DFT results

bare W(110), reaction C2H5S* → C2H4 + SH* at a full inhibitor layer of diethyl disulfide (bound by Et2S2 → 2 C2H5S*; 2.7 per nm²), 1.48 nm² cell by RPBE//r2SCAN+rVV10 (remark: r2SCAN+rVV10 missed its lab check on layers' densities and losses) → barrier height 1.91 eV, maximum barrier from a local minimum on the reaction path 2.11 eV
amorphous MoO3 with 4.1 OH per nm² (a model of molybdenum's native oxide), carrying the product of MoOCl4 → MoOCl3* + Cl*, reaction MoOCl3* + H2 → MoHOCl2* + HCl, 1.46 nm² cell by optB88-vdW//r2SCAN+rVV10 (remark: not checked against measurements; a higher saddle may lie on the way; a lower path may exist; one patch of a glass that a learned potential made; the precursor's own reaction is doubtful) → transition-state energy relative to the adsorbed state 1.45 eV, ΔETS (vs. separated reactants) 1.42 eV
model Ru native oxide: disordered RuO2 overlayer on Ru(0001), 3.8 OH per nm², reaction Ru(EtCp)2 → C14H17Ru* + H* (by C-H scission; Ru(EtCp)2 = bis(ethylcyclopentadienyl)ruthenium), 1.57 nm² cell by optB88-vdW//r2SCAN+rVV10 (remark: r2SCAN+rVV10 missed its lab check on barriers; an approximate top, which may be no true saddle; its electronic state is in doubt; one patch of a glass that a learned potential made) → transition-state energy relative to the adsorbed state 0.79 eV, ΔETS (vs. separated reactants) -0.53 eV
a-Si3N4 surface bearing 4.3 NH2 groups and 4.3 NH groups per nm², reaction CCTBA → Co2(CO)5(C6H10)* + CO (CCTBA = dicobalt hexacarbonyl tert-butylacetylene), 1.16 nm² cell by ωB97M-V//r2SCAN+rVV10 (remark: r2SCAN+rVV10 missed its lab check on barriers; a lower, reacted state exists; its edge-sharing tetrahedra may be unusually reactive; its electronic state is in doubt; one patch of a glass that a learned potential made; the adsorbed and transition states count from slightly different forms of the surface; the reference surface relaxed to a lower form; the slab has a lower form) → transition-state energy relative to the adsorbed state 1.24 eV
methylated amorphous SiO2 (a model of SiOCH), with 2.8 Si-CH3 and 1.4 OH per nm², reaction O-H* + Cu(hfac)2 → O-Cu(hfac)* + Hhfac (Cu(hfac)2 = bis(hexafluoroacetylacetonato)copper), 2.90 nm² cell by HSE06-D3(BJ)//r2SCAN+rVV10 (remark: r2SCAN+rVV10 missed its lab check on barriers; one patch of a glass that a learned potential made; the slab may have a lower form) → transition-state energy relative to the adsorbed state 1.19 eV, ΔETS (vs. separated reactants) 0.03 eV
TiN(111) capped by 1 ML O in the next-layer N positions, with one in three O bearing H, reaction O-H* + Ru(PhEt)(Et-chd) → O-Ru(Et-chd)(PhEt·H)* (Ru(PhEt)(Et-chd) = (1-ethyl-1,4-cyclohexadiene)(ethylbenzene)ruthenium), 0.93 nm² cell by r2SCAN+rVV10 (remark: this method missed its lab check on barriers; a higher saddle may lie on the way; a structure isn't fully relaxed; crowded by its periodic images) → transition-state energy relative to the adsorbed state 1.42 eV, ΔETS (vs. separated reactants) 0.02 eV
a-HfO2 (6.7 OH nm⁻²) bearing Ru(chd)(CO)2* from Ru(chd)(CO)3 → Ru(chd)(CO)2* + CO, reaction Ru(chd)(CO)2* + H2 → Ru(chd)(CO)(H2)* + CO, 1.19 nm² cell by rev-vdW-DF2//r2SCAN+rVV10 (remark: not checked against measurements; one patch of a glass that a learned potential made) → transition-state energy relative to the adsorbed state 1.51 eV, ΔETS (vs. separated reactants) 1.42 eV, reaction energy from the separated reactants to the adsorbed products 1.42 eV, overall reaction energy, separated reactants to separated products 1.62 eV, byproduct desorption energy, E_des 0.20 eV
W-terminated WC(0001), bare, reaction RuCp2 → C10H9Ru* + H* (by C-H scission; RuCp2 = bis(cyclopentadienyl)ruthenium), 0.88 nm² cell by rev-vdW-DF2//r2SCAN+rVV10 (remark: r2SCAN+rVV10 missed its lab check on barriers; a lower, reacted state exists; the adsorbed molecule has a nearly broken bond; the saddle may be that of another motion) → transition-state energy relative to the adsorbed state 0.41 eV
NiAl (110), bare, reaction [C6H6N]* + Ru(EtCp)2 → EtCp* + [C6H6N]Ru(EtCp) (Ru(EtCp)2 = bis(ethylcyclopentadienyl)ruthenium) at a full inhibitor layer of aniline (bound by aniline → C6H6N* + ½ H2; 4.3 per nm²), less one molecule per cell,, 0.92 nm² cell by optB88-vdW//r2SCAN+rVV10 (remark: not checked against measurements; a higher saddle may lie on the way; a lower path may exist; crowded by its periodic images; from a constrained structure, not a true saddle) → transition-state energy relative to the adsorbed state 4.16 eV
bare (0001) face of cobalt, reaction HfCp2Me2 → C12H15Hf* + H* (by C-H scission; HfCp2Me2 = bis(cyclopentadienyl)dimethylhafnium), 0.84 nm² cell by RPBE//r2SCAN+rVV10 (remark: r2SCAN+rVV10 missed its lab check on barriers; crowded by its periodic images) → transition-state energy relative to the adsorbed state 1.72 eV, ΔETS (vs. separated reactants) 2.24 eV
bare (0001) face of ruthenium, reaction Ru(acac)3 → Ru(acac)2* + acac* (Ru(acac)3 = tris(acetylacetonato)ruthenium), 1.57 nm² cell by r2SCAN+rVV10 (remark: this method missed its lab check on barriers; a higher saddle may lie on the way; crowded by its periodic images; the adsorbed molecule has a nearly broken bond) → transition-state energy relative to the adsorbed state 0.90 eV
bare NiSi(010), in the setting Pnma, whose b is the shortest axis, reaction HfCp(NMe2)3 → Hf(NMe2)3* + C5H5* (with further changes of bonds; HfCp(NMe2)3 = (cyclopentadienyl)tris(dimethylamido)hafnium), 1.13 nm² cell by optB88-vdW//r2SCAN+rVV10 (remark: r2SCAN+rVV10 missed its lab check on barriers; a lower path may exist; crowded by its periodic images; other bonds change too; the slab has a lower form) → transition-state energy relative to the adsorbed state 1.39 eV, ΔETS (vs. separated reactants) -0.48 eV
Cu2O(100) with 5.6 bridging OH per nm² (a model of copper's native oxide), carrying the product of O-H* + Ru(EtCp)(NC4H4) → O-Ru(EtCp)* + pyrrole, reaction Ru(EtCp)* + H2 → RuH* + EtCpH, 1.43 nm² cell by r2SCAN+rVV10 (remark: not checked against measurements; a spin crossing wasn't calculated; the precursor's own reaction is doubtful) → transition-state energy relative to the adsorbed state 0.93 eV, ΔETS (vs. separated reactants) 0.81 eV, maximum barrier from a local minimum on the reaction path 1.02 eV
bare TaN(100), cubic phase, distorted, reaction Hf(NMe2)4 → Hf(NMe2)3* + NMe2* (Hf(NMe2)4 = tetrakis(dimethylamido)hafnium), 1.54 nm² cell by optB88-vdW//r2SCAN+rVV10 (remark: r2SCAN+rVV10 missed its lab check on barriers; a structure isn't fully relaxed; includes a rearrangement of the surface; its electronic state is in doubt; the ideal slab's distortion is peculiar to this cell) → transition-state energy relative to the adsorbed state 0.90 eV
bare (100) face of copper, reaction HfCp(NMe2)3 → Hf(NMe2)3* + C5H5* (HfCp(NMe2)3 = (cyclopentadienyl)tris(dimethylamido)hafnium), 1.01 nm² cell by optB88-vdW//r2SCAN+rVV10 (remark: r2SCAN+rVV10 missed its lab check on barriers; a higher saddle may lie on the way; crowded by its periodic images; the adsorbed molecule has a nearly broken bond) → transition-state energy relative to the adsorbed state 0.77 eV
hydrogen-terminated silicon (110) surface with one H atom on each topmost Si, reaction Si-H* + GeCl4 → Si-GeCl3* + HCl, 1.25 nm² cell by rev-vdW-DF2//r2SCAN+rVV10 (remark: r2SCAN+rVV10 missed its lab check on barriers) → transition-state energy relative to the adsorbed state 2.15 eV, ΔETS (vs. separated reactants) 1.84 eV
bare (111) face of iridium, reaction Hf(NMe2)4 → Hf(NMe2)3* + NMe2* (Hf(NMe2)4 = tetrakis(dimethylamido)hafnium), 1.02 nm² cell by RPBE//r2SCAN+rVV10 (remark: r2SCAN+rVV10 missed its lab check on barriers; crowded by its periodic images; the saddle may be that of another motion) → transition-state energy relative to the adsorbed state 0.70 eV, ΔETS (vs. separated reactants) 0.63 eV
amorphous Al2O3 with 7.2 OH per nm², reaction C8H11O2Si* + H2 → C8H12O2Si + H* at a full inhibitor layer of trimethoxy(phenyl)silane (bound by SiPh(OMe)3 + H* → SiC8H11O2* + CH4O; 1.8 per nm²), 1.11 nm² cell by r2SCAN+rVV10 (remark: this method missed its lab check on layers' densities and losses; a higher saddle may lie on the way; one patch of a glass that a learned potential made; the slab has a lower form) → transition-state energy relative to the adsorbed state 2.04 eV, ΔETS (vs. separated reactants) 1.95 eV
product state of O-H* + MoO2(acac)2 → O-MoO2(acac)* + Hacac on a-TiO2 at 4.1 OH nm⁻², reaction MoO2(acac)* + H2 → MoHO(OH)(acac)*, 1.46 nm² cell by HSE06-D3(BJ)//r2SCAN+rVV10 (remark: not checked against measurements; one patch of a glass that a learned potential made; the precursor's own reaction is doubtful) → transition-state energy relative to the adsorbed state 2.10 eV, ΔETS (vs. separated reactants) 1.96 eV, ΔE, separated reactants → adsorbed products, annealed surface 0.81 eV
(0001) surface of wurtzite CoO bearing 5.7 bridging OH groups per square nanometre, representing cobalt native oxide, reaction C4H9O3P* + H* → C4H10 + O3P* at a full inhibitor layer of butylphosphonic acid (bound by BuPO3H2 → PC4H10O3* + H*; 2.8 per nm²), 1.40 nm² cell by HSE06-D3(BJ)//r2SCAN+rVV10 (remark: r2SCAN+rVV10 missed its lab check on layers' densities and losses; other bonds change too) → barrier height 3.08 eV
amorphous Ta2O5 with 4.7 OH per 100 Å² of surface, reaction O-H* + Ru(cymene)(chd) → O-Ru(cymene)(chd·H)* (Ru(cymene)(chd) = (1,3-cyclohexadiene)(p-cymene)ruthenium), 1.27 nm² cell by ωB97M-V//r2SCAN+rVV10 (remark: r2SCAN+rVV10 missed its lab check on barriers; a lower path may exist; one patch of a glass that a learned potential made; the slab has a lower form) → transition-state energy relative to the adsorbed state 1.08 eV, ΔETS (vs. separated reactants) -0.55 eV
amorphous WO3 with 4.1 OH per nm² (a model of tungsten's native oxide), carrying the product of O-H* + MoOF4 → O-MoOF3* + HF, reaction MoOF3* + H2 → MoHF3(OH)*, 1.46 nm² cell by rev-vdW-DF2//r2SCAN+rVV10 (remark: not checked against measurements; from a constrained structure, not a true saddle; one patch of a glass that a learned potential made; the precursor's own reaction is doubtful) → transition-state energy relative to the adsorbed state 2.08 eV, ΔETS (vs. separated reactants) 1.91 eV
bare (111) face of platinum, reaction HfCp(NMe2)3 → Hf(C5H5)(NMe2)2* + NMe2* (HfCp(NMe2)3 = (cyclopentadienyl)tris(dimethylamido)hafnium), 1.07 nm² cell by RPBE//r2SCAN+rVV10 (remark: r2SCAN+rVV10 missed its lab check on barriers; crowded by its periodic images; its electronic state is in doubt; other bonds change too; the saddle covers only part of the step; the saddle may be that of another motion) → transition-state energy relative to the adsorbed state 0.25 eV, ΔETS (vs. separated reactants) 1.15 eV
clean C54-TiSi2(001), reaction C3H9Si* → CH3* + C2H6Si* at a full inhibitor layer of (dimethylamino)trimethylsilane (bound by SiMe3(NMe2) → SiC3H9* + C2H6N*; 1.3 per nm²), 1.57 nm² cell by rev-vdW-DF2//r2SCAN+rVV10 (remark: r2SCAN+rVV10 missed its lab check on layers' densities and losses; the slab has a lower form) → barrier height 0.99 eV